CaGe(PO₄)₂ [C2/c, monoclinic] | r2SCAN | single-crystal elastic constant C11: 110 GPa | single-crystal elastic constant C12: 52.1 GPa | single-crystal elastic constant C13: 35.0 GPa | single-crystal elastic constant C22: 275 GPa | single-crystal elastic constant C23: 92.6 GPa | single-crystal elastic constant C33: 174 GPa
LaPd₃Pt₂ [P6/mmm, hexagonal] | r2SCAN | single-crystal elastic constant C11: 215 GPa | single-crystal elastic constant C12: 128 GPa | single-crystal elastic constant C13: 114 GPa | single-crystal elastic constant C33: 288 GPa | single-crystal elastic constant C44: 62.6 GPa
Mg₃Ga [Pm3̄m, cubic] | r2SCAN | single-crystal elastic constant C11: 75.5 GPa | single-crystal elastic constant C12: 32.9 GPa | single-crystal elastic constant C44: 29.7 GPa
double perovskite Ba₂LuTaO₆ | r2SCAN | single-crystal elastic constant C11: 315 GPa | single-crystal elastic constant C12: 78.2 GPa | single-crystal elastic constant C44: 84.6 GPa